{"compound": "Ta2O5", "space_group": "Pbam", "system": "+2.4% biaxial strain in the (010) plane", "method": "GGA-PBE", "remark": "doubtful", "CBM effective mass [m₀]": 0.99}